Rh4Pd2In2C (#123); r2SCAN; field gradient Vzz (Pd): -3.76 ×10²¹ V/m²; field gradient's asymmetry (Pd): 0.55; quadrupole coupling size (Pd): 59.9 MHz; highest NQR line (Pd): 17.1 MHz; field gradient Vzz (In): 1.54 ×10²¹ V/m²; field gradient's asymmetry (In): 0.00
Pd2PtAs (#63); r2SCAN; field gradient Vzz (As): 1.29 ×10²¹ V/m²; field gradient's asymmetry (As): 0.24; quadrupole coupling size (As): 9.67 MHz; highest NQR line (As): 4.88 MHz
SrAgAl (P21/c); r2SCAN; field gradient Vzz (Sr): 2.25 ×10²¹ V/m²; field gradient's asymmetry (Sr): 0.88; quadrupole coupling size (Sr): 16.6 MHz; highest NQR line (Sr): 2.59 MHz; field gradient Vzz (Ag): 13.8 ×10²¹ V/m²; field gradient's asymmetry (Ag): 0.17
Na2Ni(SO4)2·4H2O (P21/c); r²SCAN+U; field gradient Vzz (Na): -0.64 ×10²¹ V/m²; field gradient's asymmetry (Na): 0.29; quadrupole coupling size (Na): 1.62 MHz; highest NQR line (Na): 0.821 MHz; field gradient Vzz (Ni): -2.36 ×10²¹ V/m²; field gradient's asymmetry (Ni): 0.53